DFT results

We ran SCAN on Al$_{3}$GaN$_{3}$Sb in #156 and found that its density of states within about 0.2 eV of the Fermi energy is 0.135 states/eV per atom.